- WCuAl in P3112: HSE06 hybrid DFT calculated band gap 0.00 eV
- NaRhSSe in R3m, no. 160: PET-MAD-S 1.6 (machine-learned potential) VRH shear modulus G 24.83 GPa, Young's modulus (Voigt–Reuss–Hill average) 66.05 GPa, C$_{11}$ 132.0 GPa, C$_{12}$ 51.65 GPa, C$_{13}$ 35.73 GPa, C$_{33}$ 88.80 GPa
- Hg5SeTe4 in R3m: DFT (PBEsol) (remark: without LO-TO splitting) highest-frequency Γ mode without LO–TO splitting 158 cm-1
- NbNiCo4 in F-43m, on the lattice of NbRhCo4: r2SCAN meta-GGA net magnetization 1.07 μ_B/atom